Calculated properties

Crystal, Symmetry, Case, Functional, Remark, ²⁹Si isotropic hyperfine coupling constant [MHz], Silicon-29 dipolar hyperfine coupling constant (A∥ − A_iso)/2 [MHz]
4H-carborundum, P63mc, "Ag substitutional on Si, 4H polytype, charge -2, spin 1/2, on the hexagonal site of Si, about C1 symmetry, nucleus: Si with 4 C at 1.81 to 1.90 Å, 1.81 Å from the atom with the most spin, mean of 2 alike", HSE06, the isotropic part lacks core polarization, 16.5, 0.19
β-trisilicon tetranitride, -, "Tc substitutional on Si, charge 0, spin 1/2, about Cs symmetry, nucleus: Si with 4 N at 1.72 to 1.73 Å, 5.32 Å from the atom with the most spin, mean of 2 alike", r²SCAN on HSE06 geometries, the isotropic part lacks core polarization, -2.93, -0.32
diamond cubic Si, Fd-3m, "Bi on Si's site next to Se on Si's site, charge 0, spin 1/2, about C3v symmetry, nucleus: Si with 4 Si at 2.36 Å, 3.66 Å from the atom with the most spin, mean of 6 alike", r²SCAN on HSE06 geometries, probably depends on the cell's size; the isotropic part lacks core polarization, -14.6, -0.75